Task: estimate the r2SCAN meta-GGA result for N incorporated on the O sublattice paired with Ga incorporated on the In sublattice in c-In2O3 (in its lowest form at each charge) (remark: not checked against measurements).
Answer: defect relaxation volume in charge state -1 at EF = E_VBM -5.2 Å³, Ω_rel for q = -1 with EF at the conduction-band minimum -10.6 Å³, biaxial strain coefficient of the defect formation energy ((001) plane, tensile positive), lowest value over all orientations, charge state -1, Fermi energy at the valence-band edge 52 meV/%, (dE_f/dε_∥)_max over orientations, (001) biaxial strain, tension positive, q = -1, EF = E_VBM 58 meV/%, rate of change of the formation energy with uniaxial-stress tensile strain along [110], q = -1, Fermi energy at the valence band edge, lowest value over orientations 9 meV/% and formation energy change per unit tensile strain under [110] uniaxial stress, highest value over orientations, q = -1, EF at the valence band maximum 28 meV/%

Task: estimate the HSEsol result for Y incorporated on the Al sublattice paired with Mg incorporated on the Al sublattice in alpha-Al2O3 (R-3c) (in its lowest form at each charge) (remark: not checked against measurements).
Answer: defect relaxation volume in charge state +1 at EF = E_VBM 18.2 Å³ and Ω_rel for q = +1 with EF at the conduction-band minimum 26.2 Å³